According to DFT-r2SCAN, Cu7Be in Fm-3m, #225 (remark: the crystal is unstable) has an energy given off on taking up solid S of 2.50 eV per S atom.

At the DFT-r2SCAN level, Fe15GaGe4 in R-3m, #166 (remark: the crystal is unstable) shows an energy given off on taking up solid S of 2.447 eV per S atom.

At the DFT-r2SCAN level, Fe2Ni3 in C2/m, #12 (remark: the crystal is unstable) shows an energy given off on taking up solid S of 1.25 eV per S atom.

According to DFT-r2SCAN, cubic Laves phase CaNi2 has an energy given off on taking up solid S of 4.76 eV per S atom and a mass that the first step takes up as S of 4.7 %.

According to DFT-r2SCAN, Cu7Si in Fm-3m, #225 has an energy given off on taking up solid S of 1.01 eV per S atom and a mass that the first step takes up as S of 23.7 %.

According to DFT-r2SCAN, MoCoP in Pnma has an energy given off on taking up solid S of 1.19 eV per S atom and a mass that the first step takes up as S of 17.2 %.

At the DFT-r2SCAN level, FeCo7 in Fm-3m, #225 (remark: the crystal is unstable) shows an energy given off on taking up solid S of 1.08 eV per S atom.

At the DFT-r2SCAN level, FeNi7 in Fm-3m, #225 (remark: the crystal is unstable) shows an energy given off on taking up solid S of 1.12 eV per S atom.

According to DFT-r2SCAN, L12 Fe3Ga in Pm-3m, #221 has an energy given off on taking up solid S of 1.099 eV per S atom and a mass that the first step takes up as S of 5.4 %.

At the DFT-r2SCAN level, FeCo2B in Pnma, #62 (remark: the crystal is unstable) shows an energy given off on taking up solid S of 0.99 eV per S atom.

At the DFT-r2SCAN level, B19 MoRh shows an energy given off on taking up solid S of 1.47 eV per S atom and a mass that the first step takes up as S of 16.1 %.

According to DFT-r2SCAN, γ′-TaCo3 (remark: the crystal is unstable) has an energy given off on taking up solid S of 1.83 eV per S atom.